| crystal | space group | system | theory | remark | workfunction [eV] |
|---|---|---|---|---|---|
| MnFe7(100) surface | Cmmm | 5.6 Å thick film | HSE06 | - | 3.50 |
| BaNi2Ge(11-20) surface | R-3m | 4.1 Å thick film | r²SCAN+rVV10 | - | 2.96 |
| PdAuIn2 | - | thin film exposing the (110) face, ~12 Å thick, outermost In replaced by Sb | HISS | doubtful | 4.36 |
| TiAg4(100) surface | I4/m | 12.8 Å thick film | HSE06 | - | 4.25 |
| Ti2TaW2Mo4 | C2/m | (100) surface, 6.4 Å film | r²SCAN | - | 4.22 |
| ZrPtGe(010) surface | Pnma | 4.0 Å thick film | r²SCAN | - | 4.43 |
| BaNiCu2 | R3m | (11-20) surface, 10.4 Å film | GGA-PBEsol | - | 2.92 |
| SrTl3 | - | thin film exposing the (111) face, ~8 Å thick, outermost Sr replaced by Ca | HSE06 | - | 3.48 |
| MoCo8(001) surface | I4/mmm | 3.5 Å thick film | HSE06 | doubtful | 4.03 |
| ScCoFeGe2(100) surface | I-4m2 | 3.9 Å thick film | r²SCAN | doubtful | 4.41 |
| Nb5Ru6Pt(001) surface | Immm | 19.0 Å thick film | r²SCAN+SOC | - | 4.57 |
| Zr5Ru4Ni(110) surface | P4/mmm | 9.1 Å thick film | r²SCAN+rVV10 | - | 4.27 |
| CuAl2Se4(101) surface | I-42m | 9.5 Å thick film | GGA-PBEsol | - | 5.76 |
| Zr3N2(100) surface | Immm | 9.8 Å thick film | HSE06 | - | 3.00 |
| Ta2Nb5(110) surface | I4/mmm | 4.6 Å thick film | HSE06 | - | 4.55 |
| Pt2Cu | Pnma | (100) surface, 7.6 Å film | HSE06 | - | 5.36 |